Simulation summary

TASK run on interstitial H near the interface of Hf0.5Zr0.5O2/SiO2 on Si(001), 0.7 Å into the amorphous SiO2 from interface 2, the first interface of SiO2 with Hf0.5Zr0.5O2, bonded to 1 O at charge +1, bonded to 1 Hf at charge -1 (remark: one site in one model; one charge is only metastable; the H stays a proton, with its electrons on the stack's own atoms; the same calculation in HSE06 missed its lab check) finished: (+1/0) charge transition level above the Si VBM = 2.51 eV
HSE06 ΔSCF on r2SCAN+rVV10 geometries run on GaAs(110) with 1 ML of OH on Ga and 1 ML of H on As (1 ML = one per top-layer atom of that element), surface O atom (bonded to Ga, and to W of the adsorbate; 0.1 Å below the adsorbate-free surface's top heavy atom) beside the adsorbed product of the step O-H* + WF6 → O-WF5* + HF, coverage 0.74 per nm² (remark: its lab check passed, but had no case like this; the surface is metastable, as it has a lower form; the product may have lower forms; less sure, as electrons probably drifted into a level that the hole pulls down) finished: binding energy E_b of the oxygen 1s level with respect to the vacuum level of the surface without adsorbates (calibrated to one measured line) = 536.58 eV
r2SCAN+rVV10 run on one Br atom on a free-standing hexagonal BN monolayer with one N atom and its three nearest neighbours removed and each of the 6 pore-edge atoms saturated by one H (remark: r2SCAN+rVV10 missed the one such barrier measured) finished: energy of the membrane-crossing transition state relative to the separated atom and sheet = 1.12 eV, transition-state energy for crossing the sheet vs. ½ Br2 = 2.27 eV, saddle-point energy for passage through the sheet, relative to the pristine-sheet adatom = 1.64 eV
harmonic transition-state theory on r2SCAN+rVV10//rev-vdW-DF2 run on (CH3)3CN elimination step Mo((CH3)3CN)(N(CH3)2)2* ⟶ Mo(N(CH3)2)2* + (CH3)3CN* on a Mo5Si3(110) slab with Si termination (remark: the same calculation in rev-vdW-DF2 missed its lab check on barriers; no saddle was found on the path) finished: log10 of the forward rate constant in s⁻¹ at 200 °C = 8.8, log10 of the forward rate constant in s⁻¹ at 300 °C = 9.7, log10 of the forward rate constant in s⁻¹ at 400 °C = 10.3, log10 of the reverse rate coefficient in s⁻¹ per surface site at 300 °C, for unit coverages of the reacting species = 0.1
ωB97X-D3(BJ) run on the reactant complex of the gas-phase protolysis ScBr3 + CH3SH → Sc(CH3S)Br2 + HBr, singlet finished: scissile Sc–Br bond distance = 2.44 angstrom, Mayer bond order (MBO) of the Sc–Br bond cleaved during the reaction = 1.02, scissile H–S bond distance = 1.35 angstrom, Mayer bond order (MBO) of the H–S bond cleaved during the reaction = 0.94, d(Sc–S) for the bond formed by the reaction = 2.60 angstrom, MBO of the Sc–S bond that forms in the reaction = 0.53
r2SCAN ΔSCF on r2SCAN+rVV10 geometries run on distorted form of the adsorbate-free c-TaN(100) surface, surface Ta atom (bonded to 5 N, and to Cl of the adsorbate; 0.6 Å below the adsorbate-free surface's top heavy atom) beside reacted SiCl2 (split into ClSi (on N and Ta) and Cl (on Ta)), coverage 0.65 per nm² (remark: its lab check passed, but had no case like this; the thin slab distorts; the surface is metastable, as it has a lower form; includes a rearrangement of the slab; the slab is probably too thin, so it may be 0.4 eV off; other products may be lower) finished: binding energy offset of the tantalum 4f7/2 photoemission peak from the substrate's own peak = 0.32 eV, initial-state part of BE(Ta 4f7/2) − BE(substrate Ta 4f7/2) = 0.36 eV, final-state contribution to the Ta 4f7/2 core-level shift relative to the substrate peak = -0.04 eV
r2SCAN meta-GGA run on zirconium carbide (space group Fm-3m), O bound to the Zr vacancy, O next to 5 Zr, host C displaced off the lattice sites finished: minimum O-Zr distance = 2.21 angstrom, O offset from the closest perfect-lattice C position (a vacancy) = 0.21 angstrom, separation between the oxygen atom and the closest vacant zirconium lattice site = 2.6 angstrom
ωB97X-D3(BJ) run on gas-phase ligand exchange Ti(CH3)2Cp2 + AlCl3 → Ti(CH3)2CpCl + AlCpCl2 finished: relative entropy ΔS of the singlet TS in step 2 of 2 at 298 K and 1 bar (separated reactants as zero) = -156.6 J/(mol K), zero-point energy contribution to the transition-state enthalpy relative to the separated reactants (singlet pathway, step 2 of 2) = -6.3 kJ mol⁻¹
r2SCAN+rVV10 run on β-Si3N4(0001) terminated with 6.0 NH2 and 6.0 NH groups per nm², reaction N-H* + ScCp3 → N-Sc(C5H5)2* + CpH (first ligand exchange), 1.50 nm² cell (remark: a ligand has slipped in that state) finished: ΔZPE of adsorption prior to reaction = -0.01 eV
HISS run on V_O defect in the interface region of a-SiO2 on a-InGaZnO4, interface model 2, 0.4 Å into the amorphous SiO2 from interface 1 (remark: one site in one model; one charge is only metastable; includes a wider rearrangement of the stack; the same calculation in HSE06 missed its lab check) finished: E_t − E_v (0/-1), a-InGaZnO4 = 5.14 eV, E_t − E_v (0/-2), a-InGaZnO4 = 4.57 eV
r2SCAN meta-GGA run on baddeleyite-type hafnium oxide, Ca–S defect pair (Ca_Hf–S_O), charge +4, at a 3-fold site of O, C1 symmetry, atom: the defect's S, with 3 O, 3 Hf and 1 Ca as neighbours (remark: the structure may be metastable in r2SCAN) finished: largest wavenumber from the one-atom partial Hessian (rest of the lattice frozen) = 647 cm⁻¹, Einstein-oscillator wavenumber ν̃_E for one atom vibrating along its second-stiffest axis in an otherwise rigid lattice = 580 cm⁻¹, Einstein wavenumber along the softest principal axis (all other atoms fixed) = 545 cm⁻¹
HSE06 hybrid DFT run on O interstitial near the m-HfO2(001)/a-SiO2 interface, 2.2 Å into the monoclinic HfO2 from interface 1, bonded to 2 Hf + 1 O at charge +2, bonded to 2 Hf + 1 Si at charge -2, Fermi level at the VBM of monoclinic HfO2, against O2 molecules (remark: one site in one model; the defect moves or rebonds away from this site; not checked against measurements) finished: formation energy (q = 0) = 1.44 eV